First-principles data

| Crystal | Space group | Case | Method | Remark | Result |
|---|---|---|---|---|---|
| Ca2LaInSe4 | P2/m | - | DFT-r2SCAN | - | Hill-averaged shear modulus GH 24.00 GPa; Young's modulus E in the Hill approximation 61.32 GPa; ν_VRH 0.278; polycrystalline longitudinal sound velocity 4.070 km s⁻¹; polycrystalline transverse sound velocity 2.257 km s⁻¹; θD from the mean sound velocity 244.7 K |
| Fe5Ni3Ir3Ga | C2 | - | DFT-PBEsol | - | magnetic moment 1.1 Bohr magnetons per atom |
| Rh2ZnSn4 | R-3m | (10-11) slab, 3.7 Å thick layer | DFT-HSE06 | - | computed E_gap 0.0 eV |
| CuV2F12 | P-1 | sheet, 2 layers | PBEsol+DMFT | - | highest long-lived on-site d-electron moment in the paramagnetic (PM) phase 0.967 Bohr magnetons; maximum equal-time d-shell moment 0.993 Bohr magnetons |
| In2GaSe3 | C2/m | Si-on-Ga substitution (SiGa), on 1 of 6 sublattice sites | HSE06+D3(BJ) | - | computed maximum bandgap in the neighbourhood of the Fermi energy 1.493 eV; computed highest occupied to lowest unoccupied eigenvalue gap 0.000 eV |
| Ta4Nb4Mo | I4/mmm | (110) slab, 13.8 Å thick layer | r²SCAN+SOC | doubtful: it includes the strain energy of another functional's geometry | specific surface energy 2.3 J/m² |
| VCo2Ga | Fm-3m | (110) slab, 8.0 Å thick layer | DFT-r2SCAN | doubtful | magnetic moment 0.3 Bohr magnetons per atom |
| Sc2Te3 | Immm | neutral Sc vacancy, 45-atom cell, Te-rich | WC | doubtful: it includes the strain energy of another functional's geometry | E_f 1.4 eV |